Simulation summary

[r2SCAN+rVV10] amorphous Al2O3 with 7.2 OH per nm², reaction O-H* + MoO2Cl2 → O-MoO2Cl* + HCl at a full inhibitor layer of HCOOH (bound by HCOOH + OH* → CHO2* + H2O; 4.5 per nm²), less one molecule per cell,, 1.11 nm² cell (remark: not checked against measurements; an unconfirmed saddle; one patch of a glass that a learned potential made; the slab has a lower form): TS energy relative to separated reactants = 0.19 eV, activation energy from the adsorbed state = 1.09 eV
[HSE06-D3(BJ)//r2SCAN+rVV10] otherwise clean Si(001)-(2×1) with one subsurface Sb atom directly below the reaction site, reaction Cl* + H* → HCl(g) (recombinative desorption) at neighbouring atoms of two dimers in one row (Si-Cl and Si-H), in-plane supercell area 2.36 nm² (remark: r2SCAN+rVV10 missed its lab check on barriers; its electronic state is in doubt; the saddle may be that of another motion): Ea = 2.48 eV, activation energy of the reverse reaction starting from the adsorbed products = 0.06 eV, energetic span δE, max(Ej − Ei) with state j after state i, desorption included = 2.88 eV